Calculated properties

AMSET without the carriers' screening of phonons (r2SCAN's bands fitted to HSE06's, with spin-orbit coupling) gives MgCu₂GeTe₄ [I4̄2m, no. 121] a μ_p at 600 K from AMSET of 145 cm²/Vs, an AMSET power factor S²σ at optimal hole doping at 600 K of 34.2 μW/(cm K²), a p-type Seebeck coefficient S (10¹⁹ cm⁻³, 600 K, AMSET) of 353 μV/K, a p-type zT_max at 600 K for an assumed κ_lat of 1.17, an AMSET-calculated p-type mobility at 600 K along the axis with the second-highest mobility of 135 cm²/Vs and a polar optical phonon scattering rate of holes in the pure crystal at 600 K of 22.0 per ps.
r2SCAN, Reuss's bound at 300 K predicts that Au₃Ac₃Sb₄ [I4̄3d, no. 220] has a r2SCAN Reuss-averaged bulk modulus at 300 K of 68.1 GPa.